Simulation summary

| formula | symmetry | case | functional | remark | surface energy per unit area [J m-2] |
|---|---|---|---|---|---|
| CsW3Br3Cl4 | R3, #146 | (10-14) slab | r²SCAN | perhaps lowered by a distortion | 0.09 |
| CaGdCoNi3 | R3m, #160 | (21-31) slab | r²SCAN | - | 1.36 |